Simulation summary

Compound; Case; Functional; Remark; Result
S substituting for Cu at the coincidence interface of Al-terminated θ-CuAl2(001) with N-terminated WC-type TaN(0001); one solute atom per 1.08 nm², matched at 3:15 surface cells, rotated by 15°, TaN strained by 0.1% and -3.7%; DFT-r2SCAN; "this method missed its lab check; an idealized interface, with no sites tried inside the TaN; the conductor would break within itself first; the fracture surfaces are metastable"; "free-surface minus interface segregation energy per solute atom (Rice-Wang, negative = embrittling), with the solute on the CuAl2 fracture surface -1.16 eV; ΔW_sep (solute on the CuAl2 fracture surface) -0.17 J m-2"
Zr at the Σ7(111) twist GB in fcc Cu; A = 1.16 nm² per solute; DFT-PBEsol; only its sign in r2SCAN was checked against measurements; change in Griffith work of interfacial separation per solute atom (Rice-Wang, negative if embrittling), solute at the energetically preferred site on either fracture surface 0.24 eV